Computed values

| Formula | Space group | System | Method | Remark | Result |
|---|---|---|---|---|---|
| a free-standing (111) film of 5 cation layers cut from monoclinic (P21/c) ZrO2 | - | bare | LDA on r2SCAN+rVV10 geometries | not checked against measurements | surface energy γ (mean of both faces) 1.52 J/m²; energy difference E − E_m (m: bulk monoclinic P21/c phase) 468.5 meV per cation; absolute vacuum-level difference between the two surfaces 0.00 eV |
| diplatinum silicide (Pt2Si) | I4/mmm | (101) face, outer planes as cut: Pt/Pt/Si/Pt at depths of 0.0/1.7/2.5/3.3 Å, axes: 4.0 × 4.0 × 6.0 Å | rev-vdW-DF2 | not checked against measurements | surface energy γ (at mid-range chemical potentials) 2.66 J/m²; surface energy γ (Si-poor limit) 2.25 J/m²; surface energy γ (Si-rich limit) 3.07 J/m² |